Simulation summary

A neutral vacancy on the Zr sublattice in ordered Hf0.5Zr0.5TaGe (space group I4mm) (30 atoms/cell) was studied in DFT (r2SCAN), where its average outward displacement of the defect's nearest neighbors equals -0.042 Å and its largest atomic shift in the host crystal equals 0.043 Å.
Within r2SCAN+D3(BJ), a neutral vacancy on the Mo sublattice (site 4 of 4) in ordered MoS1.75Se0.25 (space group P3m1) (36 atoms/cell) is found to have an average outward displacement of the defect's nearest neighbors of 0.071 Å and a largest atomic shift in the host crystal of 0.102 Å.
Within DFT (r2SCAN), a neutral vacancy on the Cu sublattice in copper zinc tin sulfide (space group P-42m) (32 atoms/cell) is found to have an average outward displacement of the defect's nearest neighbors of -0.039 Å and a largest atomic shift in the host crystal of 0.052 Å.
Within hybrid DFT (HSE06), a neutral vacancy on the S sublattice in Ga2S2Se (space group I41md) (40 atoms/cell) is found to have an average outward displacement of the defect's nearest neighbors of 0.066 Å and a largest atomic shift in the host crystal of 1.052 Å.